Computed values

We ran HSEsol on Tc2P3 [C2/m] and found that its density of states within about 0.4 eV of the Fermi level is 0.196 states/eV per atom. We ran HSE on In_Al in BaZn2AlSn [I4mm] (1 in 5) and found that its density of states within about 0.4 eV of the Fermi level is 0.286 states/eV per atom. We ran GGA-PBEsol on Al_Mo in Mo2Ga2C [P63/mmc] (8.33% Al) and found that its density of states within about 0.4 eV of the Fermi level is 0.411 states/eV per atom. We ran HSE on Pd4S (tetrapalladium sulfide) [P-421c] and found that its density of states within about 0.4 eV of the Fermi level is 0.375 states/eV per atom. When Sc_Pd[0] (next to 4 Ga, 3 Mg and 1 Sc) in MgScPd4Ga2 [R-3m] (32-atom cell) is calculated with r2SCAN-L, the density of states within about 0.4 eV of the Fermi level is 0.486 states/eV per atom. We ran r²SCAN on Sc substituting for Y (next to 4 Au and 4 Ga) in Y3Au2Ga [P4/mmm] (1 in 12) and found that its density of states within about 0.4 eV of the Fermi level is 0.557 states/eV per atom. We ran N12 on Pt3Ag [P-6m2] and found that its density of states within about 0.4 eV of the Fermi level is 1.153 states/eV per atom. We ran HSE on a neutral Ga vacancy in SrRh2Ga2 [I4/mmm] (25-atom cell) and found that its density of states within about 0.4 eV of the Fermi level is 0.244 states/eV per atom.